DFT results

Crystal  Symmetry  Functional  Remark  Result
ScTa₃  Fm3̄m  AM05  -  density of states within about 0.2 eV of the Fermi energy 1.555 states/eV per atom; average vF 4.038 10⁵ m/s
TaWAl6  C2/m  vdW-DF-C09  -  density of states within about 0.2 eV of the Fermi energy 0.406 states/eV per atom
Ag₅RhPt₂  P3m1  r²SCAN-L  -  magnetization M 0.03 μ_B/atom
W₂Ir₃Ni₃  P6̄m2  PBEsol+DMFT  -  largest screened d-shell local moment in the paramagnetic phase 0.101 μB; max. d-shell μ_inst 1.044 μB; quasiparticle mass enhancement 1.219
LiSe  P6₃/mmc  MACE-MPA-0 (machine-learned potential)  -  G_VRH 9.20 GPa; Young's modulus E in the Hill approximation 24.76 GPa; single-crystal elastic constant C11 43.13 GPa; single-crystal elastic constant C12 31.16 GPa; single-crystal elastic constant C13 5.01 GPa; single-crystal elastic constant C33 71.92 GPa
LaBi₂  Cmmm  SG4  doubtful: it includes the strain energy of another functional's geometry  formation energy from the elements -0.80 eV per atom
CaYB2S6  R-3  TM  -  density of states within about 0.2 eV of the Fermi energy 0.717 states/eV per atom
WCoRu₃  Cm  DFT (r2SCAN)  -  average of the 12 shortest interatomic distances from the Co site 2.657 Å